[HSE06] Mn-Ru-Pb compound MnRu4Pb3 (I4/mmm, no. 139), (001)-plane biaxial strain: +0.8%: calculated electronic band gap = 0.00 eV
[TASK] Ba5Bi2OSe (P4/mmm, no. 123): calculated electronic band gap = 1.70 eV
[r2SCAN] titanium niobium nitride Ti3NbN (Pm-3m, no. 221), at the lattice parameters of Hf3NbN: calculated electronic band gap = 0.00 eV
[optB88-vdW] Au3VSSe3 (R3m, no. 160): calculated electronic band gap = 0.49 eV
[optB86b-vdW] tantalum gallium carbide Ta2GaC (P63/mmc, no. 194), pressurized to 15 GPa: calculated electronic band gap = 0.00 eV
[v2-sregTM] Hg-La-Zn compound Hg4LaZn (Pmma, no. 51): calculated electronic band gap = 0.00 eV
[mBJ] Pb4Sn2S3Se3 (Cm), -1.5% biaxial strain in the (100) plane: calculated electronic band gap = 0.53 eV
[M05-2X] orthorhombic molybdenum hexafluoride: calculated electronic band gap = 9.64 eV
[MS2] cesium rubidium tin oxide CsRbSn2O3 (R-3m, no. 166), +3.6% shear, axes [1-100] and [0001]: calculated electronic band gap = 1.30 eV
[MS-PBEl] TaNb3Mo3Al (R3): calculated electronic band gap = 0.00 eV
[HSE06] sodium uranium oxide NaUO4 (R-3m, no. 166): calculated electronic band gap = 0.00 eV
[MS-PBEl] Ag2GeTe3 (Cmc21, no. 36), (100)-plane biaxial strain: -3% (remark: doubtful: the gap is so narrow that the bands may be crossed or inverted): calculated electronic band gap = 0.11 eV [experiment: unstrained Ag2GeTe3 (phase not stated): band gap = 0.25 eV (thermal gap, transport)]
[B3PW91] bismuth copper silver oxide Bi2CuAgO4 (P-6m2, no. 187), at the lattice parameters of Y2CuAgO4: calculated electronic band gap = 1.82 eV
[HSE06] ordered In0.6Al0.4Sb0.4As0.6 (Imm2, no. 44), +3% biaxial strain in (010), no Poisson relaxation: calculated electronic band gap = 0.37 eV
[DSH] CdAl2O4 (cadmium aluminate) (Imma, no. 74), (001)-plane biaxial strain: +4.5%: calculated electronic band gap = 4.85 eV
[mTASK] Al3BAs3Sb (Amm2, no. 38), under uniaxial strain of -2% in the [001] direction: calculated electronic band gap = 1.60 eV